Computed values

We ran RPBE ΔSCF on r2SCAN+rVV10 geometries on a C atom (in C2H6In; bonded to 3 H and In; one of 2 alike) of the adsorbed product of the step InMe3 → InMe2* + Me* on bare W(110) (coverage 0.88 per nm²) (remark: its lab check passed, but had no case like this; the product may have lower forms) and found that its C 1s core-level binding energy relative to E_F (calibrated against one experimental peak) is 283.04 eV.
When a C atom (in C4H10AlO2; bonded to 3 H and C; one of 2 alike) of the adsorbed product of the step O-AlMe(OiPr)* + H2O2 → O-Al(OMe)(OiPr)* + H2O (earlier: AlMe2(OiPr) monomer binds at O-H and loses Me as CH4) on hydroxylated α-Al2O3(0001), with 15.3 bridging OH per nm² (coverage 0.73 per nm²) is calculated with PBEsol ΔSCF on r2SCAN+rVV10 geometries (remark: its lab check passed, but had no case like this; the product may have lower forms), the C 1s binding energy (referenced to the vacuum level of the adsorbate-free surface, calibrated to one measured line) is 288.91 eV.
When a C atom (in a molecule with no bond to the surface; bonded to H, 2 C and Zr; one of 5 alike) of intact adsorbed ZrCp(NMe2)3 on OH-terminated α-cristobalite SiO₂(101) bearing 4.9 single Si–OH groups per square nanometer (adsorption density 0.61 nm⁻²) is calculated with HSE06 ΔSCF on r2SCAN+rVV10 geometries (remark: its lab check passed, but had no case like this; at best metastable, as a reacted form is lower), the C 1s binding energy (referenced to the vacuum level of the adsorbate-free surface, calibrated to one measured line) is 290.37 eV.
When a C atom (bonded to H and 2 C, and to C of the surface) of intact adsorbed acetylacetone (enol) on clean diamond C(100)(2×1), symmetric-dimer reconstruction (adsorption density 0.99 nm⁻²) is calculated with PBEsol ΔSCF on r2SCAN+rVV10 geometries (remark: at best metastable, as a reacted form is lower), the C 1s binding energy (referenced to the vacuum level of the adsorbate-free surface, calibrated to one measured line) is 290.35 eV and the C 1s core-level shift with respect to the substrate line is -0.71 eV.
We ran HSE06 ΔSCF on r2SCAN+rVV10 geometries on a C atom (in C12H29N3Ta; bonded to N and 3 C) of the adsorbed product of the step O-H* + Ta(NtBu)(NEt2)3 → O-Ta(NtBu)(NEt2)2* + HNEt2 on hydroxylated monoclinic ZrO₂(1̄11) surface (4.5 bridging OH/nm²) (adsorption density 0.75 nm⁻²) (remark: its lab check passed, but had no case like this; the product may have lower forms) and found that its C 1s binding energy (referenced to the vacuum level of the adsorbate-free surface, calibrated to one measured line) is 290.37 eV.
We ran RPBE ΔSCF on r2SCAN+rVV10 geometries on a C atom (bonded to 2 H and 2 C; one of 2 alike) of intact adsorbed BuPO3H2 on Ru(0001)-(2×2) with 0.25 ML of O in hcp sites (adsorption density 0.57 nm⁻²) (remark: its lab check passed, but had no case like this) and found that its C 1s core-level binding energy relative to E_F (calibrated against one experimental peak) is 284.48 eV.
We ran r2SCAN ΔSCF on r2SCAN+rVV10 geometries on a C atom (in C10H24N3W; bonded to 3 H and N; one of 2 alike) of the adsorbed product of the step O-H* + W(NtBu)2(NMe2)2 → O-W(NtBu)2(NMe2)* + HNMe2 on hydroxylated m-HfO₂(1̄11) with terminal and bridging OH coverages of 2.3 and 2.3 nm⁻² (adsorption density 0.76 nm⁻²) (remark: its lab check passed, but had no case like this; the product may have lower forms) and found that its C 1s binding energy (referenced to the vacuum level of the adsorbate-free surface, calibrated to one measured line) is 290.00 eV.
When a C atom (in C11H19O2; bonded to O and 2 C; one of 2 alike) of reacted 2,2,6,6-tetramethyl-3,5-heptanedione (enol) (split into C11H19O2 (on Mo) and H (on O)) on 0.5 ML O(3-fold hollow)/Mo(110)-(2×1) (adsorption density 0.55 nm⁻²) is calculated with RPBE ΔSCF on r2SCAN+rVV10 geometries (remark: its lab check passed, but had no case like this; other products may be lower), the C 1s core-level binding energy relative to E_F (calibrated against one experimental peak) is 285.40 eV.
We ran PBEsol ΔSCF on r2SCAN+rVV10 geometries on a C atom (in a molecule with no bond to the surface; bonded to 3 H and O; one of 3 alike) of intact adsorbed Si(nPr)(OMe)3 on β-Si₃N₄(0001) termination carrying 6.0 NH₂ + 6.0 NH per nm² (adsorption density 0.67 nm⁻²) (remark: its lab check passed, but had no case like this) and found that its C 1s binding energy (referenced to the vacuum level of the adsorbate-free surface, calibrated to one measured line) is 291.30 eV.
When a C atom (in CH3; bonded to 3 H, and to 3 Cu of the surface; one of 2 alike) of the adsorbed product of the step AlMe* → Al* + Me* (earlier: AlMe3 monomer dissociates at its bond to Me, then the fragment gives Me to the face) on clean Cu(111) (adsorption density 1.14 nm⁻²) is calculated with r2SCAN ΔSCF on r2SCAN+rVV10 geometries (remark: its lab check passed, but had no case like this; the product may have lower forms), the C 1s core-level binding energy relative to E_F (calibrated against one experimental peak) is 283.62 eV.